DFT results

rev-vdW-DF2 gives NiI$_2$ adsorbate on Ni$_2$Al$_3$(10-11), Al-terminated (remark: this method missed its lab check) an adsorption energy (negative if bound) of -5.60 eV and a formation energy (against Ni(s), HI(g) and H2(g)) of -4.71 eV.

r2SCAN+rVV10 gives CoCp2 adsorbed on fluorinated monoclinic ZrO2(-111), with 18.0 F per nm² (adsorbed as the whole molecule, 0.75 per square nanometre) (remark: not checked against measurements; the gap nearly closes, so it's sensitive to the cell and method; the surface is metastable, as it has a lower form; a bond of the surface opens) an adsorption energy (negative if bound) of -1.15 eV.

r2SCAN+rVV10 gives W(NtBu)2(NMe2)2 adsorbed on Ge(100)-(2×1), with one OH and one H on each dimer, and every OH on the same side of the row (adsorbed as the whole molecule, 0.39 per square nanometre) (remark: not checked against measurements) an adsorption energy (negative if bound) of -0.94 eV.

r2SCAN+rVV10 gives aniline adsorbed on fluorinated α-Al2O3(0001), with 5.1 terminal F and 5.1 bridging F per nm² (adsorbed as the whole molecule, 0.73 per square nanometre) (remark: not checked against measurements) an adsorption energy (negative if bound) of -1.56 eV.

RPBE//rev-vdW-DF2 predicts that HCl/Si-terminated CoSi$_2$(111) with an Cl precoverage of 9.9 nm⁻² (in-plane cell area 1.12 nm²) (remark: the same calculation in rev-vdW-DF2 missed its lab check on clean surfaces; the surface itself rearranges; the layer rearranges into a lower form than its reference; the layer has a lower arrangement that the search missed; may include a further rebuilding of the surface) has an adsorption energy (negative if bound) of 0.06 eV and a change in adsorption energy from the clean surface (positive if weaker) of 0.06 eV.

r2SCAN+rVV10//rev-vdW-DF2 predicts that H2 adsorbed on Al/Rh-terminated RhAl(110) precovered with 8.9 CH3 per nm² (1.01 nm² cell) (remark: the same calculation in rev-vdW-DF2 missed its lab check on clean surfaces) has an adsorption energy (negative if bound) of -0.05 eV.

ωB97M-V//r2SCAN+rVV10 predicts that pyridine adsorbed on fluorinated wurtzite ZnO(0001), with 5.6 bridging F per nm² (coverage 0.92 per nm², intact) (remark: not checked against measurements; the slab has an unscreened polarization field; a bond of the surface opens) has an adsorption energy (negative if bound) of -1.49 eV.

optB88-vdW//rev-vdW-DF2 gives SiH$_4$ on the Ni-terminated (100) surface of δ-Ni$_2$Si (axes b < a < c) bearing 2.9 PF$_3$ species per nm² (in-plane cell area 1.05 nm²) (remark: the same calculation in rev-vdW-DF2 missed its lab check on clean surfaces) an adsorption energy (negative if bound) of -1.55 eV and a change in adsorption energy from the clean surface (positive if weaker) of -0.01 eV.

rev-vdW-DF2 gives CH$_3$ on Al/Ru-terminated RuAl(110) (remark: this method missed its lab check) an adsorption energy (negative if bound) of -2.20 eV and a formation energy (against CH4(g) and H2(g)) of 0.26 eV.

r2SCAN+rVV10//rev-vdW-DF2 gives CO2 adsorbed on Al/Co-terminated CoAl(110) precovered with 6.6 CO per nm² (0.91 nm² cell) (remark: the same calculation in rev-vdW-DF2 missed its lab check on clean surfaces; the layer rearranges into a higher form than its reference, and a lower one may exist; the slab's lower magnetic state isn't used) an adsorption energy (negative if bound) of -0.87 eV and a change in adsorption energy from the clean surface (positive if weaker) of 0.15 eV.

RPBE//rev-vdW-DF2 gives Al(N(CH3)2)2I adsorbed on Al-terminated D023-ZrAl3(110) (remark: the same calculation in rev-vdW-DF2 missed its lab check; some starts fell apart, so it may be short-lived) an adsorption energy (negative if bound) of -1.51 eV and a formation energy (against Al(s), CH4(g), NH3(g), HI(g) and H2(g)) of 1.79 eV.

HSE06-D3//r2SCAN+rVV10 predicts that OH on α-cristobalite SiO$_2$ (101) with 4.9 OCH$_3$ per square nanometre (adsorbed as the whole molecule, 0.61 per square nanometre) (remark: not checked against measurements; at best metastable, as a reacted form is lower in r2SCAN+rVV10) has an adsorption energy (negative if bound) of 0.00 eV.

optB88-vdW//rev-vdW-DF2 predicts that Al(CH3)2Cl adsorbed on Al-terminated γ-TiAl(110) precovered with 8.8 CH3 per nm² (in-plane cell area 1.37 nm²) (remark: the same calculation in rev-vdW-DF2 missed its lab check on clean surfaces; the surface itself rearranges; the layer rearranges into a lower form than its reference; an adsorbed state may be short-lived; the layer has a lower arrangement that the search missed; the search may have missed a lower arrangement of the layer; may include a further rebuilding of the surface; the layer is metastable) has an adsorption energy (negative if bound) of -0.35 eV.

ωB97M-V//r2SCAN+rVV10 gives SiMe2(NMe2)2 adsorbed on bare monoclinic HfO2(001) (adsorbed as the whole molecule, 0.95 per square nanometre) (remark: not checked against measurements; the surface is metastable, as it has a lower form; a bond of the surface opens) an adsorption energy (negative if bound) of -2.15 eV.

r2SCAN+rVV10//rev-vdW-DF2 predicts that Ru(C6H6)(chd) adsorbed on Ru(10-15) precovered with 5.9 NH per nm² (1.69 nm² cell, chd: 1,3-cyclohexadiene) (remark: the same calculation in rev-vdW-DF2 missed its lab check on clean surfaces; the layer rearranges into a higher form than its reference, and a lower one may exist; the search may have missed a lower arrangement of the layer) has an adsorption energy (negative if bound) of -2.44 eV.

r2SCAN+rVV10 predicts that HBr on an otherwise clean Nb(110) surface (adsorbed as the whole molecule, 0.81 per square nanometre) (remark: this method missed its lab check; at best metastable, as a reacted form is lower in r2SCAN+rVV10) has an adsorption energy (negative if bound) of -0.44 eV.

r2SCAN+rVV10//rev-vdW-DF2 gives HCOOH adsorbed on the Ir(211) surface precovered with 1.8 × 10^14 CH$_2$CHCH$_2$/cm² (in-plane cell area 1.09 nm²) (remark: the same calculation in rev-vdW-DF2 missed its lab check on clean surfaces) an adsorption energy (negative if bound) of -1.32 eV and a change in adsorption energy from the clean surface (positive if weaker) of 0.03 eV.

HSE06-D3//r2SCAN+rVV10 predicts that GeH$_4$ adsorption on GaN(0001) covered by NH$_2$ on 0.75 and NH$_3$ on 0.25 of the top Ga atoms (adsorbed as the whole molecule, 0.95 per square nanometre) (remark: not checked against measurements; the slab has an unscreened polarization field) has an adsorption energy (negative if bound) of -0.26 eV.

rev-vdW-DF2 gives SiHCl$_3$ adsorbed on the CO-precovered Si-terminated Mo$_3$Si(110) surface (3.0 CO/nm²) (in-plane cell area 1.35 nm²) (remark: this method missed its lab check on clean surfaces) an adsorption energy (negative if bound) of -0.56 eV and a change in adsorption energy from the clean surface (positive if weaker) of -0.07 eV.

RPBE-D3//r2SCAN+rVV10 predicts that acetic acid adsorbed on AlN(10-10), with one NH2 on each top Al and one H on each top N (adsorbed as the whole molecule, 1.08 per square nanometre) (remark: not checked against measurements; at best metastable, as a reacted form is lower in r2SCAN+rVV10) has an adsorption energy (negative if bound) of -0.63 eV.

RPBE//rev-vdW-DF2 gives IrCl(CO)$_3$ on Si-terminated IrSi(011) (cell axes b < a < c) pre-covered with 10.2 H/nm² (in-plane cell area 1.57 nm²) (remark: the same calculation in rev-vdW-DF2 missed its lab check on clean surfaces; the layer rearranges into a higher form than its reference, and a lower one may exist) an adsorption energy (negative if bound) of -0.49 eV.

HSE06-D3//r2SCAN+rVV10 gives W(NtBu)2(NMe2)2 adsorbed on bare bixbyite Y2O3(111) (coverage 0.52 per nm², intact) (remark: not checked against measurements) an adsorption energy (negative if bound) of -2.96 eV.

r2SCAN+rVV10//rev-vdW-DF2 predicts that NbF$_5$/Si-terminated NbSi$_2$(10-12) with an H precoverage of 9.8 nm⁻² (in-plane cell area 1.53 nm²) (remark: the same calculation in rev-vdW-DF2 missed its lab check on clean surfaces; it may split as it lands) has an adsorption energy (negative if bound) of -0.63 eV.

rev-vdW-DF2//r2SCAN+rVV10 predicts that ZnEt2 adsorbed on fluorinated MgO(111), with 13.1 bridging F per nm² (coverage 1.09 per nm², intact) (remark: not checked against measurements) has an adsorption energy (negative if bound) of -0.35 eV.